compound  space group  case  measured  theory  remark  result
PdCo3  Pm-3m  -  -  DFT (PBEsol)  -  compression modulus 220 GPa
MoW3S8  Imm2  biaxially strained by +1.6% in the (001) plane  -  MACE-MPA-0+D3(BJ) (machine-learned potential)  -  volume per atom 18.4 A^3/atom
Li2Sn2C3  R3m  biaxially strained by +1.6% in the (0001) plane  -  PBE+D3  -  mean density of states in a window of roughly ±0.2 eV centred on E_F 0.347 states/eV per atom
VMoN2  P63/mmc  biaxially strained by -0.8% in the (0001) plane  -  DFT (PBEsol)  -  mean density of states in a window of roughly ±0.2 eV centred on E_F 0.297 states/eV per atom
L12 TaCo3  Pm-3m  -  -  PET-OMAD-S (machine-learned potential)  -  polycrystalline longitudinal sound velocity 5.886 km/s; aggregate shear-wave velocity V_S 3.378 km/s; Debye temperature derived from elastic moduli 494.3 K
MoWO5  I4mm  -  -  PET-OMat-S (machine-learned potential)  -  volume per atom 18.7 A^3/atom
Y2CdZrO6  P21/c  +1.5% [100] uniaxial strain  -  DFT (PBE)  -  a-axis length 9.272 Å; cell length b 5.353 Å; cell parameter along the c axis 5.744 Å; volumetric mass density 5.564 g/cm^3; mean nearest-neighbour (NN) spacing 2.162 Å; shortest Cd nearest-neighbour distance 2.218 Å
CoAu2AgSn4  P2/m  -  -  DFT (PBEsol)  -  formation energy -0.13 eV per atom
Be2Zn2STe3  Cm  -  -  HSE06@PBE  -  calculated energy gap 2.12 eV
Cs2ClBr  P4/mmm  biaxially strained by +1.2% in the (001) plane  -  HSE06 hybrid DFT  -  calculated minimum direct band gap 5.852 eV
L11 PtCu  R-3m  -  -  MS2  -  mean density of states in a window of roughly ±0.2 eV centred on E_F 0.453 states/eV per atom; avg. Fermi velocity v_F 7.087 10⁵ m/s
YGaAl2N4  P3m1  -3% uniaxial strain along [0001], other dimensions held  -  DFT (PBE)  -  softest optical mode frequency at q = 0 (negative if unstable) 71.53 cm⁻¹; orientationally averaged electronic relative permittivity ε_r,∞ 5.890; long-wavelength index of refraction (isotropic average) 2.427; n_e − n_o -0.100
La2YAl3O9  P-3m1  -  -  r2SCAN meta-GGA  -  calculated minimum direct band gap 4.029 eV
InCu7O4  C2/m  -3% biaxial strain in the (001) plane  -  DFT (PBEsol)  -  softest optical mode frequency at q = 0 (negative if unstable) 31.60 cm⁻¹
MgHg3ZnTe5  Imm2  biaxially strained by -1.5% in the (100) plane  -  DFT (PBEsol)  -  strain-induced change in total energy 3.236 meV/atom; mean biaxial stress (tension positive) -1.033 GPa
Ruddlesden-Popper strontium orthostannate  I4/mmm  biaxially strained by +1.2% in the (100) plane  -  DFT (PBEsol)  -  direction-averaged hole mass m_h (harmonic mean) 1.327 m_e; strain-induced change in total energy 3.327 meV/atom; mean biaxial stress (tension positive) 3.159 GPa
Bi4Te2Se  R-3m  +0.8% [1-100] uniaxial strain  -  PBE+D3(BJ)  -  mean transverse strain ε_trans -0.284 %
CdZn2S3  P3m1  at the lattice parameters of CdZn2Se3  -  SevenNet-l3i5 (machine-learned potential)  -  elastic modulus C44 19.60 GPa
Ti8CN7  Cmmm  biaxially strained by +1% in the (001) plane  -  GFN1-xTB (tight binding)  -  strain-induced change in total energy 2.469 meV/atom; mean biaxial stress (tension positive) 3.711 GPa
MgRh6P4  P-6m2  biaxially strained by +1% in the (0001) plane  -  r2SCAN meta-GGA  -  mean density of states in a window of roughly ±0.4 eV centred on E_F 0.431 states/eV per atom; strain-induced change in total energy 2.443 meV/atom; mean biaxial stress (tension positive) 2.884 GPa
Ge2SiN4  P21/m  -  -  r2SCAN meta-GGA  -  calculated minimum direct band gap 3.125 eV
GaAl2As3  I-4m2  at the lattice parameters of GaAl2P3  -  HSE06@PBE  -  calculated minimum direct band gap 2.216 eV
KMnP  P4/nmm  biaxially strained by +1.5% in the (001) plane  -  DFT (PBE)  not the ground state  magnetization M 0.54 Bohr magnetons per atom
ZrTi3O8  P-4m2  -1.5% [001] uniaxial strain  -  DFT (PBE)  -  mean transverse strain ε_trans 0.459 %
orthorhombic perovskite barium titanate  -  -  refractive index 2.395 (orthorhombic, at 589 nm, least principal value); BaTiO3 (P4mm): electronic permittivity 5.8 (from n squared)  DFT (PBE)  -  orientationally averaged electronic relative permittivity ε_r,∞ 5.559; long-wavelength index of refraction (isotropic average) 2.358
novgorodovaite (CaCH2O3Cl)  -  +2% equibiaxial strain in (001), other strain components zero  -  r2SCAN meta-GGA  -  mean nearest-neighbour (NN) spacing 1.427 Å; shortest C nearest-neighbour distance 1.264 Å; longest center-to-vertex distance in the C coordination polyhedron 1.264 Å
BaCu2S2  I4/mmm  -  BaCu2S2 (α, Pnma): band gap 2.3 eV  GW (G0W0 from PBE)  -  calculated energy gap 0.91 eV
cubic rubidium cadmium chloride  Pm-3m  -  -  PET-OMAD-S (machine-learned potential)  without LO-TO splitting  highest optical phonon frequency at Γ 248 cm⁻¹
Pt2SSeTe2  Pm  +2% biaxial strain in the (001) plane  -  optB88-vdW  -  mean density of states in a window of roughly ±0.2 eV centred on E_F 0.280 states/eV per atom; strain-induced change in total energy 5.236 meV/atom; mean biaxial stress (tension positive) 1.781 GPa
YInN2  P4/nmm  -  -  DFT (PBEsol)  -  direction-averaged hole mass m_h (harmonic mean) 0.707 m_e
beta-tin nitride  -  -  -  PET-OMat-S+D3(BJ) (machine-learned potential)  -  volume per atom 16.8 A^3/atom
Ga3PAs2  Imm2  -0.75% [001] uniaxial strain  -  DFT (PBE)  -  softest optical mode frequency at q = 0 (negative if unstable) 77.06 cm⁻¹